Calculated properties

r2SCAN+rVV10 run on hexagonal CsScSe2 (space group P63/mmc, #194) finished: E_f = -1.9 eV per atom
r2SCAN+rVV10 run on Rb8H3O (space group R-3m) finished: E_f = -0.4 eV per atom
r2SCAN run on orthorhombic La5YO8(NO3)2 (space group Cmmm, #65) finished: E_f = -2.6 eV per atom
r2SCAN+U run on SrCa3Mn8O16 (space group Pm) finished: E_f = -2.5 eV per atom
r2SCAN+U run on monoclinic Li2PbW2TeO12 (space group P2/c, #13) finished: E_f = -1.8 eV per atom
r2SCAN run on orthorhombic ordered Ga0.25Al0.75N (space group Pmn21, #31) finished: E_f = -1.4 eV per atom
r2SCAN run on orthorhombic LaTiS3 (space group Pnma, #62) finished: E_f = -2.1 eV per atom
r2SCAN run on monoclinic Zr2SiAsSe2 (space group P21/m, #11) finished: E_f = -1.2 eV per atom
r2SCAN run on RbSc2Hf4TiN8 (space group R-3m) finished: E_f = -1.8 eV per atom
r2SCAN+U run on Cd2Fe3RhO8 (space group R-3m) finished: E_f = -1.5 eV per atom
HSE06 run on triclinic Mn3Po(SeO3)8 (space group P-1, #2) finished: E_f = -1.0 eV per atom
r2SCAN run on Na2S2O7 (space group C2/c) finished: E_f = -1.7 eV per atom; vs measured: Na2S2O7 (P-1): formation enthalpy = -1925.1 kJ/mol, or -1.8138 eV/atom (298 K)
r2SCAN run on rhombohedral RhCu7Al6 (space group R-3m, #166) finished: E_f = -0.4 eV per atom
r2SCAN run on tetragonal Ni2Pt (space group P4/mmm, #123) finished: E_f = 0.0 eV per atom
r2SCAN run on orthorhombic MnAuB (space group Cmcm, #63) finished: E_f = -0.2 eV per atom
r2SCAN+rVV10 run on La4C3 (space group I-43d) finished: E_f = -0.1 eV per atom
r2SCAN+rVV10 run on tetragonal Zn4GeTe5 (space group I-4, #82) finished: E_f = -0.3 eV per atom
r2SCAN+U+rVV10 run on tetragonal Sr2CuO2I2 (space group I4/mmm, #139) finished: E_f = -2.0 eV per atom
HSE06 run on orthorhombic AgB3O5 (space group P212121, #19) finished: E_f = -2.1 eV per atom
r2SCAN run on rhombohedral Sc2Hf4Ta2C7 (space group R-3m, #166) finished: E_f = -0.9 eV per atom
r2SCAN run on PdPtHgPb (space group Cmcm) finished: E_f = -0.2 eV per atom
r2SCAN+rVV10 run on hexagonal LaY3Se4 (space group P63/mmc, #194) finished: E_f = -2.1 eV per atom
r2SCAN run on CuZnScS3 (space group R3m) finished: E_f = -1.3 eV per atom
r2SCAN run on monoclinic Hf3Sn2O8 (space group P21/c, #14) finished: E_f = -3.0 eV per atom